Calculated properties

Crystal, Symmetry, Case, Theory, Result
half-Heusler ScPtSb, -, -, PBEsol, B_0 125 GPa
hexagonal WHfC2, "P-6m2, no. 187", -, PBEsol, N(E) within ~0.2 eV of E_F 0.318 states/eV per atom; Fermi velocity averaged over the Fermi surface 7.021 10⁵ m/s
AlB5N6, P-62m, at 1 GPa, LDA, calculated E_gap 3.68 eV
orthorhombic Gd5Ni6In11, "Cmmm, no. 65", -, PBE+U, "calculated gap between occupied and unoccupied bands at the sampled k-points (may overestimate the band gap, reported as 0 below 0.1 eV) 0.00 eV"
MgZn2O3, Cm, -, rigid-ion Morse (force field), V/N 11.8 Å³ per atom
orthorhombic W2MoCrC4, "Pmm2, no. 25", "Pmm2 configuration, 44% heteroatomic pairs", r2SCAN, V/N 10.0 Å³ per atom
tetragonal Fe6PtPd5, "P4/mmm, no. 123", uniaxially strained by -1.6% along [100], EAM (force field), V/N 13.2 Å³ per atom
monoclinic BaMgOSe, "Pm, no. 6", -, r2SCAN, electron band mass 0.45 mₑ